Calculated properties

Fe₂Nb (Fd-3m) by r2SCAN => mean density of states in a window of roughly ±0.2 eV centred on E_F 1.039 states/eV per atom, spin polarisation of the electronic states near the Fermi level 42.84 %, Voigt–Reuss–Hill shear modulus 88.45 GPa, Young's modulus (Voigt–Reuss–Hill average) 228.1 GPa, c11 280.9 GPa, c12 130.6 GPa
TaIrCo6 (P4/mmm) by PBEsol => mean density of states in a window of roughly ±0.2 eV centred on E_F 1.403 states/eV per atom, spin polarisation of the electronic states near the Fermi level 12.26 %, largest local spin magnetic moment μ_spin 0.986 Bohr magnetons, orbital magnetic moment of the most magnetic element 0.044 Bohr magnetons
Al₂CuNi₃ (P3m1), -2.4% biaxial strain in the (11-20) plane by HSE06 => mean density of states in a window of roughly ±0.2 eV centred on E_F 0.377 states/eV per atom, E_strained − E_unstrained 10.94 meV atom⁻¹, average of the two in-plane principal stresses (tension taken as positive) -6.228 GPa
GeTe₂ (I4/mcm) by r²SCAN-L => mean density of states in a window of roughly ±0.2 eV centred on E_F 0.207 states/eV per atom